At the ωB97X-D3(BJ) level, the gas-phase ligand exchange Al(C2H5)2Cl + Zn(C2H5)2 → Al(C2H5)3 + Zn(C2H5)Cl shows a distance between the Al and Cl atoms of the reacting bond in the first reactant of 2.11 Å, a Mayer bond order of the first reactant's reacting aluminum–chlorine bond of 1.14, an Al Hirshfeld charge (first reactant) of 0.56 e, a second reactant's reacting Zn–C bond length of 1.96 Å, a Mayer bond index for the Zn-C bond that reacts in the second reactant of 0.97 and a Hirshfeld (stockholder) charge of zinc in the second reactant of 0.48 e.